{"formula": "cubic Ba2TlTaO6", "sg": "No. 225", "case": "-1.6% uniaxial deformation along [001]", "xc": "PET-OMat-S (machine-learned potential)", "lowest optical phonon at the zone centre (negative if imaginary) [cm⁻¹]": -98.82}